First-principles data

monoclinic Ag₂CdSiS₃Te [Pc, No. 7]
functional: r2SCAN meta-GGA
hole mass (harmonic mean over directions): 0.802 m_e
energy relative to the Cm order: -5.167 meV/atom

orthorhombic TaMoRuIr₅ [Pmm2, No. 25]
functional: DFT (PBEsol)
formation energy: -0.45 eV/atom

orthorhombic Ti₂SiGe [Pmmm, No. 47], +3% shear strain between [001] and [100]
functional: DFT (PBEsol)
density of states within about 0.2 eV of the Fermi level: 0.598 states/eV per atom
mean Fermi velocity: 3.666 10⁵ m/s
energy relative to the unstrained cell: 2.671 meV/atom
shear stress: 1.929 GPa

CoGaAl2 [Cmcm], -2% biaxial strain in the (010) plane
functional: HSE06 hybrid DFT
density of states within about 0.2 eV of the Fermi level: 0.208 states/eV per atom
energy relative to the unstrained cell: 6.522 meV/atom
mean in-plane stress, positive in tension: -4.066 GPa

tetragonal K₆ZnCdH₁₀ [I4̄2m, No. 121], -2% biaxial strain in the (001) plane
functional: HSE06@PBE
calculated smallest direct gap: 4.726 eV

rhombohedral SrPdH₆ [R3̄m, No. 166], on the lattice of SrNiH6
functional: rMS-RPBEl
onset of strong absorption (10 per μm): 2.938 eV
reflectance at 589 nm: 19.23 %
refractive index at 589 nm: 2.562
extinction coefficient at 589 nm: 0.000
refractive index at 193 nm: 1.511
extinction coefficient at 193 nm: 0.895

trigonal B₆PN₃Sb₂ [P3m1, No. 156]
functional: GAM
volume: 10.3 Å³/atom

rhombohedral In₃Ga₄P₃Sb₄ [R3m, No. 160], +1.5% uniaxial strain along [0001]
functional: r2SCAN meta-GGA
energy relative to the unstrained cell: 2.101 meV/atom
uniaxial stress, positive in tension: 1.648 GPa

tetragonal MgRuO₄ [I4₁/a, No. 88]
functional: HSE06 hybrid DFT
remark: doubtful: it includes the strain energy of another functional's geometry
formation energy: -1.30 eV/atom

hexagonal UCoAl [P6̄2m, No. 189], +2.25% biaxial strain in the (0001) plane, other dimensions held
functional: DFT (PBEsol)
magnetic moment: 0.37 μB/atom

VHf2Pt2S10 [P-3m1]
functional: r²SCAN+D3(BJ)
density: 6.227 g/cm³
mean distance to the nearest neighbour: 2.443 Å
lattice constant a: 3.533 Å
lattice constant c: 27.60 Å
mean distance from the Hf site to its 6 nearest neighbours: 2.515 Å

tetragonal BaMgAg₂Al [I4̄m2, No. 119], +1% uniaxial strain along [110]
functional: r2SCAN meta-GGA
mean transverse strain: -0.397 %

monoclinic Mo₃PtS₄Te₄ [P2/m, No. 10]
functional: HSE06 hybrid DFT
calculated band gap: 0.00 eV

monoclinic Ag₅Cu₃ [P2/m, No. 10]
functional: HSE03
density of states within about 0.2 eV of the Fermi level: 0.235 states/eV per atom

orthorhombic B₃AlP₃As [Pmm2, No. 25]
functional: GFN1-xTB (tight binding)
elastic Debye temperature: 649.9 K

monoclinic BaV₂O₅ [C2/m, No. 12]
functional: r2SCAN meta-GGA
density of states within about 0.4 eV of the Fermi level: 0.286 states/eV per atom
spin polarisation near the Fermi level: 96.65 %
largest spin moment on one atom: 1.133 μB